We ran DFT (r2SCAN) on Rh2TiSn (space group Fm-3m) and found that its density ρ is 9.85 g/cm3, its E_hull (compound itself excluded from the hull) is 78 meV/atom, its cohesive energy per atom is 5.41 eV/atom and its DOS at the Fermi level is 0.99 per eV per atom.
When Sc3SbS6 (space group R-3) is calculated with r2SCAN+rVV10, the volume is 22 Å3/atom.